| Formula | Symmetry | Method | Result | experiment |
|---|---|---|---|---|
| tetragonal PtIr2Ni | P4mm, No. 99 | r²SCAN | Néel temperature 126 K; magnetic transition temperature (MFA) 139 K; asymptotic Curie temperature 107 K; energy width of the spin-wave spectrum 175 meV | - |
| tetragonal MnKSb | P4/nmm, No. 129 | r²SCAN | Néel temperature 212 K; spin-wave velocity v_sw (maximum) 25 km/s | - |
| trigonal Ta2Mn4O9 | P-3c1, No. 165 | r²SCAN | Néel temperature 132 K; magnetic transition temperature (MFA) 202 K; asymptotic Curie temperature -266 K; energy width of the spin-wave spectrum 24 meV; spin-wave velocity v_sw (maximum) 7.9 km/s; smallest spin wave velocity 4.7 km/s | Néel temperature = 103 K (hexagonal, Mn4Nb2O9 type, magnetoelectric measurements) |
| LaCo2Cu | R-3m | r²SCAN | Néel temperature 656 K | - |